Calculated properties

1. Mo (space group Im-3m), decohesion at a (100) layer of gallium atoms substituting for molybdenum, gallium sheet concentration 2.52/nm², equivalent to 1 in every 4 primitive planar cells, neutral supercell, split at an interlayer distance of 1.58 Å: r2SCAN (remark: this method missed its lab check; r2SCAN probably overstates the clean faces' magnetism) change in relaxed ideal work of fracture per Ga atom (energy at the new surface minus that in the bulk, negative if embrittling) -1.82 eV, relative change in relaxed cleavage energy compared with the pristine crystal -10.8 %